BaCaZnP2 (barium calcium zinc phosphide) [Cmc21], (100) surface plane, 6.3 Å film by DFT (r2SCAN) → calculated band-gap energy 0.9 eV